{"compound": "zirconium vanadium nitride (ZrVN2)", "space_group": "Imm2", "method": "PET-OMat-S (machine-learned potential)", "remark": "without LO-TO splitting", "maximum zone-center phonon frequency (no LO-TO splitting) [cm⁻¹]": 621}
{"compound": "GeNiSiTa", "space_group": "Pm", "method": "PET-OMat-S (machine-learned potential)", "remark": "without LO-TO splitting", "maximum zone-center phonon frequency (no LO-TO splitting) [cm⁻¹]": 370}
{"compound": "MgPb", "space_group": "P4/mmm", "method": "PBE", "remark": "without LO-TO splitting", "maximum zone-center phonon frequency (no LO-TO splitting) [cm⁻¹]": 144}
{"compound": "CdZnIn4O8", "space_group": "F-43m", "method": "PBE", "remark": "without LO-TO splitting", "maximum zone-center phonon frequency (no LO-TO splitting) [cm⁻¹]": 591}
{"compound": "germanium", "system": "sheet", "method": "GFN1-xTB (tight binding)", "remark": "without LO-TO splitting", "maximum zone-center phonon frequency (no LO-TO splitting) [cm⁻¹]": 324}
{"compound": "InBNSb", "space_group": "P3m1", "system": "+2.4% biaxial strain in the (0001) plane", "method": "PET-MAD-S 1.6 (machine-learned potential)", "remark": "without LO-TO splitting", "maximum zone-center phonon frequency (no LO-TO splitting) [cm⁻¹]": 884}
{"compound": "CoAg3Cu2Sn6 intermetallic", "space_group": "P-3m1", "method": "MACE-MPA-0 (machine-learned potential)", "remark": "without LO-TO splitting", "maximum zone-center phonon frequency (no LO-TO splitting) [cm⁻¹]": 208}
{"compound": "C3O8Sn", "space_group": "C2", "method": "SevenNet-0 (machine-learned potential)", "remark": "without LO-TO splitting", "maximum zone-center phonon frequency (no LO-TO splitting) [cm⁻¹]": 1157}